Ir1 Mn1 Pt1 V1 [Pmmm, no. 47] was studied in MACE-MPA-0 (machine-learned potential) (remark: without LO-TO splitting), where its highest optical phonon frequency at Γ equals 227 cm^-1.
Cu2 Lu1 O2 S2 Sc1 [P4mm, no. 99] was studied in MACE-MPA-0 (machine-learned potential), where its lowest zone-centre optic mode frequency (negative when imaginary) equals 15.08 cm^-1.